Calculated properties

Cu2VS4 [P-42m], sheet, 2 layers by r²SCAN → vacuum work function 6.1 eV
iron indium sulfide (FeIn2S4) [No. 121], (101)-oriented surface, 14.8 Å thick film by GGA-PBEsol → vacuum work function 5.0 eV
Cu2SnCl6, neutral Sn vacancy in a sheet, 36-atom cell by r²SCAN+D3(BJ)-ATM → vacuum work function 6.2 eV
Ti2Se [No. 12], (100)-oriented surface, 20.6 Å thick film by r²SCAN+SOC → vacuum work function 4.1 eV
Zr8C3N2 [No. 12], (110)-oriented surface, 16.7 Å thick film by r²SCAN+SOC → vacuum work function 3.2 eV
Zr5Ga3, (101) film, about 7 Å thick, with In for the outermost Ga by HSE → vacuum work function 3.8 eV
NbMo2 [No. 139], (001)-oriented surface, 9.5 Å thick film by DFT-LDA → vacuum work function 4.2 eV
Pt2Cu [No. 63], (001)-oriented surface, 5.8 Å thick film by r²SCAN+SOC → vacuum work function 5.4 eV
AuNiSb [F-43m], (110) surface, 10.6 Å film by MS-B86bl → vacuum work function 4.7 eV
Mn2Ni4Zn3 [No. 12], (001)-oriented surface, 7.4 Å thick film by AM05 → vacuum work function 3.8 eV
PtIn5 [No. 140], (100)-oriented surface, 3.5 Å thick film by GGA-PBEsol → vacuum work function 4.0 eV
Pb5S3SeTe [Imm2], (100) surface, 6.4 Å film by r²SCAN → vacuum work function 4.3 eV
LaCuIn2 [Cmcm], (100) surface, 9.0 Å film by HISS → vacuum work function 3.6 eV
LaAg2Zn2 [No. 139], (100)-oriented surface, 8.5 Å thick film by r²SCAN → vacuum work function 3.5 eV
Ga2Al [No. 123], (001)-oriented surface, 18.4 Å thick film by HSE (remark: doubtful) → vacuum work function 4.2 eV
La2Zn2In [No. 127], (100)-oriented surface, 7.2 Å thick film by AM05 → vacuum work function 1.9 eV
Zr2Ti2C3 [No. 12], (001)-oriented surface, 5.3 Å thick film by HSEsol → vacuum work function 3.4 eV
Y6AuAg5 [No. 10], (001)-oriented surface, 22.8 Å thick film by GGA-PBEsol → vacuum work function 3.4 eV
BaSrAg2Zn2 [No. 164], (11-20)-oriented surface, 6.9 Å thick film by GGA-PBEsol → vacuum work function 3.0 eV
Pd5BiSe2 [I4/mmm], sheet, 3 layers by r²SCAN-L → vacuum work function 4.7 eV
NbNiSi2 [No. 129], (100)-oriented surface, 3.5 Å thick film by HSE (remark: doubtful) → vacuum work function 4.7 eV
W4Ni9 [R-3m], (10-11) surface, 7.9 Å film by GGA-PBEsol → vacuum work function 4.8 eV
GdFeO3-type lanthanum titanium trioxide, (100)-oriented surface, 11.2 Å thick film by GGA-PBEsol → vacuum work function 2.7 eV
ruthenium diboride (RuB2), (100)-oriented film, approx. thickness 10 Å, Ir instead of the outermost Ru by rVV10 → vacuum work function 5.4 eV